First-principles data

Compound  Space group  Case  Method  Remark  Principal ¹⁷O hyperfine value (smallest in size) [MHz]  Principal ¹⁷O hyperfine value (middle in size) [MHz]  Principal ¹⁷O hyperfine value (largest in size) [MHz]  Core-polarization part of the isotropic ¹⁷O hyperfine coupling [MHz]
monoclinic ZrO2  -  pair made of a nitrogen substitutional on oxygen and a nitrogen substitutional on oxygen (N_O–N_O), charge -1, spin 1/2, on the O site with 4 Zr at a mean 2.21 Å and the O site with 4 Zr at a mean 2.21 Å, about Ci symmetry, nucleus: O with 3 Zr at 2.04 to 2.13 Å, 2.97 Å from the atom with the most spin, mean of 2 alike  HSE06  this charge is never the stable one  -1.82  -2.03  -5.71  0.86
monoclinic HfO2  P21/c  pair made of a carbon substitutional on oxygen and a magnesium substitutional on hafnium (C_O–Mg_Hf), charge +1, spin 1/2, on the O site with 3 Hf at a mean 2.08 Å, about C1 symmetry, nucleus: O with 4 Hf at 2.12 to 2.27 Å and 1 O at 2.42 Å, 2.47 Å from the atom with the most spin  HSE06  -  -6.65  -6.86  -15.6  1.77
α-Al2O3  -  pair made of a zinc substitutional on aluminum and a zinc substitutional on aluminum (Zn_Al–Zn_Al), charge -1, spin 1/2, about C1 symmetry, nucleus: O with 3 Al at 1.82 to 1.95 Å and 1 Zn at 2.15 Å, 2.78 Å from the atom with the most spin  HSE06  HSE06, which gave the structure, may spread the hole too far  2.43  2.52  -37.6  11.1
hafnium zirconium oxide HfZrO4  Pc  rhodium substitutional on hafnium (Rh_Hf), polar orthorhombic phase, Hf and Zr in alternate (001) planes, charge +1, spin 1, about C1 symmetry, nucleus: O with 1 Rh at 1.95 Å, 1 Hf at 2.07 Å and 1 Zr at 2.22 Å, 1.95 Å from the atom with the most spin  HSE06  -  0.09  2.43  -15.9  3.07